Calculated properties

crystal  symmetry  system  functional  remark  result
amorphous SiO2 with 4.1 OH/nm²  -  reaction O-H* + MoO2Cl2 → O-MoO2Cl* + HCl at a full inhibitor layer of pinacolborane (bound by HBpin + H* → BC6H12O2* + H2; 2.8 per nm²), slab cell with a surface area of 1.45 nm²  r2SCAN+rVV10  not checked against measurements; one patch of a glass that a learned potential made; the reference layer relaxed to a lower form; the slab has a lower form  ETS relative to the separated reactants 1.14 eV; transition-state energy relative to the adsorbed state 1.61 eV; reaction energy before product desorption, relative to the separated reactants 0.99 eV; reaction energy from the separated reactants to the separated products 0.96 eV
neutral Si atom interacting with a neutral Mn atom in vacuum  -  lowest electronic state found, classical scattering, repulsive part of the potential, Mn projectile on a stationary Si target, lab-frame energy  scalar-relativistic r2SCAN  not checked against measurements  nuclear stopping cross section at 296 eV 392 eV Å²; nuclear stopping cross section at 887 eV 704 eV Å²; nuclear stopping cross section at 2956 eV 1100 eV Å²; nuclear stopping cross section at 8868 eV 1500 eV Å²
ScAl7N8  Cm  Be on Sc's site, an ordered alloy  HSE06  the host's gap may be too narrow; not checked against measurements  charge-state transition level (0/-) referenced to the VBM 1.26 eV; charge-state transition level (0/-) under the CBM 4.12 eV
amorphous HfO2 with 6.7 OH/nm²  -  reaction O-[C5H13O2Si]* + Hf(NMe2)4 → O-Hf(NMe2)3* + [C5H13O2Si]NMe2* (Hf(NMe2)4 = tetrakis(dimethylamido)hafnium) at a full inhibitor layer of trimethoxy(propyl)silane (bound by Si(nPr)(OMe)3 + H* → SiC5H13O2* + CH4O; 2.5 per nm²), less one molecule per cell,, slab cell with a surface area of 1.19 nm²  optB88-vdW//r2SCAN+rVV10  not checked against measurements; one patch of a glass that a learned potential made; other bonds change too  reaction energy before product desorption, relative to the separated reactants -0.56 eV
wet-etch step in which HBr in water breaks the Ti-O bond of the TiO2 cluster model Ti(OH)3-OTi(OH)3  -  pathway with the new ligand coordinating to the metal first, 3 additional explicit waters, preformed etchant complex at 1 mol/L  r2SCAN-D4/SMD//B3LYP-D4  this method missed its lab check; the metal has fewer neighbors than in many solids, so may react far more easily than its film; the metal may hold too few waters; ωB97M-V's barriers on metals are below measured ones; forms with a further bridge, which can be much lower, were left out  overall free-energy barrier ΔG‡ (25 °C, largest climb from the reactants or any earlier minimum) 57.9 kJ mol⁻¹; log10 of the Eyring rate constant per bond (s⁻¹) at 25 °C and 1 M preassociated etchant 2.6
first transition state in the aqueous cleavage of the Si-H bond of SiH2(SiH3)-H (a cluster model of silicon) by F⁻  -  3 further explicit waters, etchant at 1 mol/L, associative path; at this point: Si-F forms  ωB97M-V/SMD//B3LYP-D4  -  Si(central)–H(leaving) Wiberg index 0.94; partial charge on the central Si from IAO population analysis 0.48 e; IAO partial charge of the leaving hydrogen atom -0.16 e; bond order (Wiberg) of the nascent Si–F bond 0.18
B2 NiAl  Pm-3m  Hf on Ni's site  r2SCAN  not checked against measurements  elastic dipole P, with Pij = P δij (positive for expansion of the host) 17.8 eV
gas-phase dissociative ionization e⁻ + PMe2(NCO) → PMe(NCO)⁺ + CH3 + 2 e⁻  -  -  CCSD(T)//ωB97X-D3(BJ)  not checked against measurements  thermochemical reaction threshold ΔE(0 K) 10.89 eV
w-GaN:In with In at 16.7% of cation sites  -  (0001) film, biaxial strain ε = +3%, one quasi-random cation arrangement in a Ga40In8N48 cell  r2SCAN+rVV10  -  mean Bader charge on Ga atoms 1.65 e; mean Bader charge on In atoms 1.57 e; mean Bader charge on N atoms -1.64 e
Si(110):H  -  band of the bend of SiH bonded to Ge and two Si (2 modes per cell) at the reacting site before the step H* + H* → H2(g) (at two bonded surface atoms (Ge-H and Ge-H)), A_cell = 1.3 nm²  rev-vdW-DF2  -  intensity-weighted average harmonic wavenumber 607 cm-1
Ga2O3 (amorphous)  -  O atom (bonded to 3 Ga at 1.85 to 2.01 Å) (the higher in coupling of 2 such), pristine structure from quench run 4  r2SCAN  such values missed their lab check; a learned potential made the glass  nuclear quadrupole coupling constant C_Q of ¹⁷O 4.38 MHz; electric-field-gradient (EFG) asymmetry η 0.80
tetragonal ordered Ge0.25Si0.75  P-4m2  Pt_Si, ordered alloy, Wyckoff 1c, site NN: 4 Si, d_avg = 2.36 Å  DD-RSH-CAM  this method missed its lab check on levels  zero-phonon line for electron capture in charge state +1 0.68 eV
wurtzite ZnO with Na on 16.7% of the cation sites and Ga on 16.7% of the cation sites  -  stress-free, one quasi-random Zn32Na8Ga8O48 cell, single domain  r2SCAN+rVV10  not checked against measurements  piezoelectric coefficient e33 1.22 C/m2; piezoelectric coefficient e31 -0.57 C/m2; piezoelectric coefficient e15 -0.47 C/m2; e31,f -1.25 C/m2
*BF2 → *BF + *F over Ir(211)  -  -  harmonic transition-state theory on r2SCAN+rVV10//rev-vdW-DF2  the same calculation in rev-vdW-DF2 missed its lab check on barriers  decadic logarithm of the forward rate coefficient in s⁻¹ at 200 °C 4.2; decadic logarithm of the forward rate coefficient in s⁻¹ at 300 °C 5.5; decadic logarithm of the forward rate coefficient in s⁻¹ at 400 °C 6.5; log10(k_rev/s⁻¹) at 300 °C, per site at unit coverages 4.6
bare Cu(111)  -  RuO4 adsorbed on a full inhibitor layer of trichloro(propyl)silane (bound by Si(nPr)Cl3 → SiC3H7Cl2* + Cl*; 2.0 per nm²), 1.48 nm² cell  transition-state theory on rev-vdW-DF2//r2SCAN+rVV10  not checked against measurements; it binds more strongly between the inhibitors; with estimated vibrations  activation energy of non-dissociative desorption at 250 °C (Arrhenius) 0.42 eV; log10 of the molecular desorption rate constant in s⁻¹ at 150 °C 10.4; log10 of the molecular desorption rate constant in s⁻¹ at 250 °C 11.4; log10 of the molecular desorption rate constant in s⁻¹ at 350 °C 12.0
silicon-doped GaAs (F-43m) with a dopant concentration of 8.1×10²⁰ atoms/cm³ (3.7% of the gallium replaced)  -  neutral dopants on a regular lattice, r2SCAN cell of the dopant-free crystal, SOC off  r2SCAN  the same calculation in HSE06 missed its lab check  calculated change in Eg with doping (host-like valence edge to host-like conduction edge) -0.084 eV
AcOOH-mediated oxidation of the silicon model compound Si(SiH3)(OH)2–SiH3 at its Si–Si bond in water  -  3 additional explicit water molecules, 1 M etchant, stepwise oxidation  DLPNO-CCSD(T)/CBS//B3LYP-D4 plus ωB97M-V/SMD solvation  this method missed its lab check  ΔG(separated reactants → reactant complex) at 25 °C 14.5 kJ mol⁻¹; relative Gibbs free energy of TS1 (Si-O bond forming and 3 H transfers, 25 °C, separated reactants set to zero) 80.5 kJ mol⁻¹; free energy of the adduct intermediate relative to the isolated reactants at 25 °C 49.8 kJ mol⁻¹; Gibbs energy of the second transition state relative to the separated reactants (2 Si-O bonds form, Si-Si breaks and O-O breaks, 25 °C) 70.2 kJ/mol; Gibbs free energy change from the separated reactants to the product complex at 25 °C -541.3 kJ mol⁻¹
single H2O inserted as an intact molecule or an OH pair into a low-density (5.53 g/cm³) a-InGaZnO4 model  -  at a site beside a void where it rests at charge 0 as two hydroxyls, with O bonded to In at 2.14 Å, In at 2.21 Å, In at 2.26 Å, and O bonded to In at 2.14 Å, In at 2.20 Å  DD-PBE0  a learned potential made the glass; not checked against measurements, and a related check on crystals missed; one site in one model; includes a lasting rearrangement of the glass  energy of the hydroxyl pair with respect to the undissociated molecule -0.58 eV
gaseous Y(C5HMe4)3 (C5HMe4 has SMILES Cc1c(C)c(C)[cH-]c1C)  -  from the crystal with space group R-3, 2 formula units per primitive cell  r2SCAN on an unrelaxed geometry taken from a crystal  -  energy of the S = 1 state relative to the S = 0 state 210 kJ/mol
gas-phase reaction Al(dmae)3 → Al(dmae)2 + dmae  -  dmae: 2-dimethylaminoethoxo  a collision-limit estimate on ωB97M(2)//PBE0-D3(BJ)  not checked against measurements  upper bound on log10(k∞/s⁻¹) at 200 °C -36.0; upper bound on log10(k∞/s⁻¹) at 300 °C -26.0; upper bound on log10(k∞/s⁻¹) at 400 °C -19.0
adsorbate-free Ru(0001)  -  C atom (bonded to H, 2 C and Hf, and to Ru of the surface; one of 5 alike) of intact adsorbed HfCp2Me2, 0.99 nm⁻² coverage  r2SCAN+rVV10  at best metastable, as a reacted form is lower  C-H bond distance 1.08 angstrom; smallest bonded C–C distance 1.45 angstrom; C-C bond length (max) 1.48 angstrom; C-Hf bond distance 2.60 angstrom; C–Ru(surf) bond length 2.28 angstrom; perpendicular height above the outermost heavy atom of the adsorbate-free substrate 2.2 angstrom
amorphous In-Ga-Zn oxide (In:Ga:Zn = 2:1:1)  -  In atom (bonded to 6 O; to 5 O without the defect; 2.76 Å from the defect) at interstitial H (charge -1; as a hydroxyl; nearest metals Ga at 2.5 Å, Ga at 2.6 Å, In at 2.7 Å, In at 2.7 Å and In at 2.8 Å)  r2SCAN  not checked against measurements; a learned potential made the glass; metals trap two of the electrons, and in HSE06 such forms are almost never as stable as charge +1; includes a lasting rearrangement of the glass; without the cell's charged background, about 0.2 eV higher per unit of positive charge; with the core hole its sign may differ  initial-state indium 1s core-electron binding energy minus its mean value in the film without defects -0.23 eV; change in the atom's initial-state In 1s binding energy on introducing the defect -0.27 eV
NH on the Si/Ti-terminated C54 TiSi2(131) surface (a < b < c setting)  -  -  rev-vdW-DF2  -  shortest adsorbate-to-substrate N–Si bond distance 1.77 angstrom; shortest adsorbate-to-substrate N–Ti bond distance 2.11 angstrom; internal N-H bond length of the adsorbate 1.02 angstrom
gas-phase electron-impact dissociative ionization e + C2H4 → C2H3⁺ + H + 2e  -  parent molecule: ethylene  ωB97M-V//ωB97X-D3(BJ)  -  thermochemical reaction threshold ΔE(0 K) 13.15 eV